First-principles data

Sr2ZnGa4Al3 [P-4m2] by r2SCAN meta-GGA -> electrons per atom (filled shells, Al 3p) 2.3, band centre from the Fermi level (filled shells, Al 3p) -3.40 eV
CaPdGeO5 [C2/c] by r2SCAN meta-GGA -> electrons per atom (filled shells, Pd 4d) 7.8, band centre from the valence band top (filled shells, Pd 4d) -4.37 eV, electrons per atom (filled shells, Ge 4s) 0.5, band centre from the valence band top (filled shells, Ge 4s) -8.48 eV, electrons per atom (filled shells, Ge 4p) 1.0, band centre from the valence band top (filled shells, Ge 4p) -5.42 eV
BaYCuFeO5 [P4mm] by r2SCAN+U -> electrons per atom (filled shells, Ba 5p) 5.9, band centre from the valence band top (filled shells, Ba 5p) -11.76 eV, electrons per atom (filled shells, Y 4d) 1.2, band centre from the valence band top (filled shells, Y 4d) -3.85 eV, electrons per atom (filled shells, Cu 3d) 9.2, band centre from the valence band top (filled shells, Cu 3d) -2.66 eV
Hg2TeO4 [C2/c] by r2SCAN+rVV10 -> electrons per atom (filled shells, Hg 5d) 9.9, band centre from the valence band top (filled shells, Hg 5d) -5.26 eV, electrons per atom (filled shells, Te 5s) 0.7, band centre from the valence band top (filled shells, Te 5s) -10.25 eV, electrons per atom (filled shells, Te 5p) 1.3, band centre from the valence band top (filled shells, Te 5p) -5.97 eV